Computed values

Compound  Symmetry  Functional  Result  experimental value
Zr3Pt2PdAlIn2  Amm2  r²SCAN  ρ_calc 10.02 g/cc; average distance from each atom to its closest neighbor 2.687 Å; a 3.628 Å; b-axis lattice constant 12.86 Å; c-axis lattice parameter 7.301 Å; mean Pt–neighbor distance (9 nearest neighbors) 2.841 Å  -
In3GaAl2P3Sb2As  R3  r²SCAN  ρ_calc 4.645 g/cc; average distance from each atom to its closest neighbor 2.533 Å; a 7.219 Å; c-axis lattice parameter 20.89 Å; mean In–neighbor distance (4 nearest neighbors) 2.644 Å; mean Ga–neighbor distance (4 nearest neighbors) 2.525 Å  -
ordered Mg0.25Zn0.5Hg0.25Te  I-4  PBEsol  ρ_calc 5.837 g/cc; average distance from each atom to its closest neighbor 2.675 Å; a 6.295 Å; c-axis lattice parameter 12.43 Å; mean Zn–neighbor distance (4 nearest neighbors) 2.633 Å  -
CaBiTe2Br  C2/m  r²SCAN  ρ_calc 5.255 g/cc; average distance from each atom to its closest neighbor 2.956 Å; a 15.04 Å; b-axis lattice constant 4.377 Å; c-axis lattice parameter 11.27 Å; β angle of the conventional unit cell 95.62 °  -
dinickel boride  I4/mmm  r²SCAN  ρ_calc 7.622 g/cc; average distance from each atom to its closest neighbor 2.086 Å; mean Ni–neighbor distance (3 nearest neighbors) 2.086 Å  Ni2B (I4/mcm): density = 7.9 g/cm³ (298 K)
CoSnO3  R-3  r²SCAN  ρ_calc 6.589 g/cc; average distance from each atom to its closest neighbor 2.042 Å; a 5.303 Å; c-axis lattice parameter 14.01 Å; mean Sn–neighbor distance (6 nearest neighbors) 2.087 Å  -
ordered Zr0.25Ti0.75Se3  Cm  HSE06+D3  ρ_calc 5.507 g/cc; average distance from each atom to its closest neighbor 2.455 Å; a 10.61 Å; b-axis lattice constant 7.178 Å; c-axis lattice parameter 10.22 Å; β angle of the conventional unit cell 113.6 °  -
ScGa3N4  P-43m  HSE06  ρ_calc 5.308 g/cc; average distance from each atom to its closest neighbor 1.979 Å; mean Sc–neighbor distance (4 nearest neighbors) 2.062 Å; mean Ga–neighbor distance (4 nearest neighbors) 1.967 Å  -
ordered InTe0.25S0.75  Pm  PBEsol  ρ_calc 5.616 g/cc; average distance from each atom to its closest neighbor 2.574 Å; a 4.549 Å; b-axis lattice constant 4.062 Å; c-axis lattice parameter 10.93 Å; β angle of the conventional unit cell 90.82 °  -
NaLi7  Im-3m  PBEsol  ρ_calc 0.665 g/cc; average distance from each atom to its closest neighbor 3.073 Å; a 7.096 Å; mean Na–neighbor distance (8 nearest neighbors) 3.073 Å; mean Li–neighbor distance (8 nearest neighbors) 3.073 Å  -
RuPd8  I4/mmm  r²SCAN  ρ_calc 11.70 g/cc  -
ordered Mg0.4Cd0.6Se0.1S0.3Te0.6  C2  HSE06  ρ_calc 4.613 g/cc; average distance from each atom to its closest neighbor 2.685 Å; a 6.287 Å; b-axis lattice constant 31.19 Å; c-axis lattice parameter 6.287 Å; β angle of the conventional unit cell 90.00 °  -
CaZrNb2O8  I-4m2  r²SCAN  ρ_calc 4.441 g/cc; average distance from each atom to its closest neighbor 1.907 Å; a 7.151 Å; c-axis lattice parameter 6.509 Å; mean Nb–neighbor distance (4 nearest neighbors) 1.843 Å  -
Ba3LaMg10Si6  I4mm  r²SCAN  ρ_calc 3.228 g/cc; average distance from each atom to its closest neighbor 2.824 Å; a 6.502 Å; c-axis lattice parameter 23.43 Å; mean La–neighbor distance (12 nearest neighbors) 3.531 Å; mean Ba–neighbor distance (12 nearest neighbors) 3.525 Å  -
ordered Na2AgI2.5Cl0.5  C2/m  PBEsol  ρ_calc 4.579 g/cc; average distance from each atom to its closest neighbor 2.871 Å; a 7.697 Å; b-axis lattice constant 12.91 Å; c-axis lattice parameter 7.704 Å; β angle of the conventional unit cell 112.1 °  -
Ca3LaY4C16  I4mm  r²SCAN  ρ_calc 3.735 g/cc; average distance from each atom to its closest neighbor 1.686 Å; a 5.330 Å; c-axis lattice parameter 25.26 Å; mean La–neighbor distance (10 nearest neighbors) 2.719 Å; mean Ca–neighbor distance (10 nearest neighbors) 2.705 Å  -